Simulation summary

We ran r2SCAN+U on Na_i in UNiBa2O6 (Fm-3m, cubic) and found that its change in total magnetic moment of the cell on adding one Na atom is -1 μB.